Calculated properties

1. zinc-blende GaAs (F-43m), Na on Ga's site, charge -1, spin 1/2, about C3v symmetry: HSE total net spin on arsenic atoms 0.88 electrons, total net spin on gallium atoms 0.05 electrons, total net spin on sodium atoms 0.07 electrons